| crystal | symmetry | theory | result | lab value |
|---|---|---|---|---|
| Ni2SeBr2 | P-3m1 | r2SCAN+rVV10 | mass per unit volume 5.84 g cm⁻³; energy above the lowest-energy combination of other phases 17 meV/atom; cohesive energy per atom 3.64 eV per atom | - |
| aluminate sodalite Al6Sr4O12S | - | DFT-r2SCAN | mass per unit volume 3.07 g cm⁻³; energy above the lowest-energy combination of other phases 9 meV/atom; cohesive energy per atom 6.10 eV per atom | - |
| K3LiPb2O6 | C2/m | r2SCAN+rVV10 | mass per unit volume 6.04 g cm⁻³; cohesive energy per atom 3.82 eV per atom | - |
| Na2Cr2O7 | C2 | DFT-PBE | mass per unit volume 1.64 g cm⁻³; energy above the lowest-energy combination of other phases 24 meV/atom; cohesive energy per atom 4.81 eV per atom | Na2Cr2O7 (P-1): density 2.52 g/cm³ (286 K), cohesive energy 4730.6 kJ/mol (298 K) |
| V2ReN2 | I4/mmm | DFT-r2SCAN | mass per unit volume 10.69 g cm⁻³; energy above the lowest-energy combination of other phases 156 meV/atom; cohesive energy per atom 6.22 eV per atom; DOS(E_F) 0.42 per eV per atom | - |
| GdAu2Cd | Fm-3m | DFT-r2SCAN | mass per unit volume 12.99 g cm⁻³; energy above the lowest-energy combination of other phases -30 meV/atom; cohesive energy per atom 3.67 eV per atom; DOS(E_F) 0.55 per eV per atom | - |
| VTiSc2C4 | Pmmn | DFT-r2SCAN | mass per unit volume 4.49 g cm⁻³; energy above the lowest-energy combination of other phases 24 meV/atom; cohesive energy per atom 6.68 eV per atom; DOS(E_F) 0.23 per eV per atom | - |
| RbBaLuF6 | P-6 | DFT-PBEsol | mass per unit volume 6.29 g cm⁻³ | - |
| FeCd2SbO6 | R3 | r2SCAN+U | mass per unit volume 6.69 g cm⁻³; energy above the lowest-energy combination of other phases -3 meV/atom | - |
| Zr5Hf3Si8O32 | C222 | DFT-r2SCAN | mass per unit volume 5.49 g cm⁻³; energy above the lowest-energy combination of other phases 0 meV/atom; cohesive energy per atom 7.09 eV per atom | - |
| NbVF6 | P-31c | DFT-PBE | mass per unit volume 3.82 g cm⁻³; energy above the lowest-energy combination of other phases 68 meV/atom; cohesive energy per atom 5.22 eV per atom; DOS(E_F) 0.31 per eV per atom | - |
| BeLi3RbO3 | Aem2 | DFT-r2SCAN | mass per unit volume 3.13 g cm⁻³; energy above the lowest-energy combination of other phases 12 meV/atom; cohesive energy per atom 4.32 eV per atom | - |
| FeMo2O4 | I41/amd | r2SCAN+U | mass per unit volume 6.07 g cm⁻³; energy above the lowest-energy combination of other phases -12 meV/atom | - |
| Ca3Pt2Zn2P4 | P-3m1 | DFT-r2SCAN | mass per unit volume 5.90 g cm⁻³; energy above the lowest-energy combination of other phases 23 meV/atom; cohesive energy per atom 4.17 eV per atom; DOS(E_F) 0.23 per eV per atom | - |
| Ag2BaO4 | I4_1/a | DFT-r2SCAN | mass per unit volume 6.55 g cm⁻³; energy above the lowest-energy combination of other phases -90 meV/atom; cohesive energy per atom 3.81 eV per atom | - |
| BeLiN | P2_1/c | r2SCAN+rVV10 | mass per unit volume 1.99 g cm⁻³; energy above the lowest-energy combination of other phases -79 meV/atom; cohesive energy per atom 4.46 eV per atom | - |